Computed values

ScAlO3 (R32), on the lattice of GaAlO3 by GGA-PBEsol -> mean distance to the nearest neighbour 1.873 Å, mean distance from the Sc site to its 6 nearest neighbours 2.036 Å
Cd1 O1 Sr1 Te1 (Cmcm), on the lattice of SrZnOTe by GGA-PBE -> mean distance to the nearest neighbour 2.459 Å, mean distance from the Cd site to its 2 nearest neighbours 2.179 Å
C1 N2 Nb6 (P-3m1), -3% biaxial strain in the (0001) plane, other dimensions held by r²SCAN -> mean distance to the nearest neighbour 2.146 Å, shortest distance from N to its first shell of neighbours 2.140 Å, longest distance from N to its first shell of neighbours 2.145 Å
ordered Hf0.5Zr0.5S2, free-standing 2D crystal, +2% biaxial strain in its plane by GGA-PBEsol -> mean distance to the nearest neighbour 2.550 Å, height between the outermost atoms 2.839 Å, shortest distance from S to its first shell of neighbours 2.544 Å, longest distance from S to its first shell of neighbours 2.566 Å
Ga3As2Sb (Pm), on the lattice of Al3As2Sb by GGA-PBE -> mean distance to the nearest neighbour 2.510 Å, mean distance from the Ga site to its 4 nearest neighbours 2.554 Å
InS (I4/mcm), +1.5% uniaxial strain along [001], other dimensions held by GGA-PBE -> mean distance to the nearest neighbour 2.737 Å, shortest distance from S to its first shell of neighbours 2.520 Å, longest distance from S to its first shell of neighbours 2.520 Å
ordered WS0.75Se1.25 (P3m1), +2% biaxial strain in the (0001) plane, other dimensions held by PBE+D3(BJ) -> mean distance to the nearest neighbour 2.496 Å, shortest distance from Se to its first shell of neighbours 2.537 Å, longest distance from Se to its first shell of neighbours 2.545 Å
La3Ir8Ag (R3m), +1.5% biaxial strain in the (0001) plane, other dimensions held by GGA-PBEsol -> mean distance to the nearest neighbour 2.791 Å, shortest distance from La to its first shell of neighbours 3.096 Å, longest distance from La to its first shell of neighbours 3.712 Å